MgO (Fm-3m), vacancy of Mg, charge +2, spin 2, about D4h symmetry, nucleus: Mg with 6 O at 2.06 to 2.11 Å, 4.74 Å from the atom with the most spin, mean of 2 alike by PBEsol on HSE06 geometries (remark: HSE06, which gave the structure, may spread the hole too far; not a gapped ground state in this method; the isotropic part lacks core polarization) → ²⁵Mg isotropic hyperfine coupling constant 0.34 MHz, axial component b of the ²⁵Mg hyperfine tensor (A∥ = A_iso + 2b) -0.10 MHz